DFT results

time-dependent LDA predicts that orthorhombic MoTc<sub>3</sub>Al<sub>2</sub>B<sub>4</sub> [#63] has a main EELS peak energy (TDDFT) of 24.6 eV.
time-dependent LDA predicts that Mo2RuB2 [Immm] has a main EELS peak energy (TDDFT) of 26.7 eV.